monoclinic ZrSSe [P2<sub>1</sub>/m] was studied in PET-OMAD-S+D3(BJ) (machine-learned potential), where its atomic volume equals 22 A^3/atom.
PbSi7 [P3m1] was studied in DFT (r2SCAN) (remark: without LO-TO splitting), where its highest Γ-point phonon frequency equals 486 cm^-1.
Within DFT (PBEsol), hexagonal LaIr<sub>3</sub>Cu<sub>2</sub> [P6/mmm] is found to have a c<sub>33</sub> of 334.3 GPa, a c<sub>44</sub> of 87.60 GPa, a directionally averaged bare plasma frequency of 3.539 eV, an unscreened plasma energy in the basal plane of 3.505 eV, a bare c-axis plasma frequency ω<sub>p</sub>,c of 3.607 eV and a ⟨ρλ⟩ (orientational average) of 14.31 10⁻¹⁶ Ω m².
AlB2P3 [P3m1] (at 10 GPa) was studied in hybrid DFT (HSE06), where its DOS within ~0.4 eV of E<sub>F</sub> equals 0.102 states/eV per atom.
tetragonal Y<sub>4</sub>Zr<sub>4</sub>PbSb<sub>3</sub> [I4mm] was studied in hybrid DFT (HSE06), where its theoretical bandgap energy equals 0.0 eV.
Within DFT (r2SCAN), hexagonal ZrNiCuAl [P6<sub>3</sub>mc] is found to have a formation enthalpy of -0.5 eV per atom.
Ag5In [R32] was studied in DFT-LDA, where its DOS within ~0.2 eV of E<sub>F</sub> equals 0.284 states/eV per atom.
Within HISS+SOC, rhombohedral ordered Ga<sub>0.75</sub>Al<sub>0.25</sub>P<sub>0.75</sub>Sb<sub>0.25</sub> [R3m] (lattice parameters set to Ga<sub>3</sub>AlP<sub>3</sub>As values) is found to have a theoretical bandgap energy of 0.7 eV.
Within DFT-LDA, cubic Ba<sub>6</sub>HfO<sub>8</sub> [Fm-3m] (at 4 GPa) is found to have an average high-frequency dielectric constant of 3.998, a polarization-averaged long-wavelength refractive index of 2.000 and a double refraction (n<sub>e</sub> − n<sub>o</sub>) of 0.000.
Within MACE-MPA-0 (machine-learned potential), tetragonal Zr<sub>5</sub>Li [P4/mmm] is found to have a Hill shear modulus of 22.03 GPa, a Young's modulus E in the Hill approximation of 58.03 GPa, a c<sub>11</sub> of 113.2 GPa, a c<sub>12</sub> of 20.16 GPa, a c<sub>13</sub> of 43.51 GPa and a c<sub>33</sub> of 54.06 GPa.
Within DFT-LDA, CuAl3 [P21/m] is found to have a DOS within ~0.2 eV of E<sub>F</sub> of 0.328 states/eV per atom.
orthorhombic YCo<sub>2</sub>B<sub>2</sub> [Fddd] was studied in WC (remark: doubtful: it includes the strain energy of another functional's geometry), where its formation enthalpy equals -0.6 eV per atom.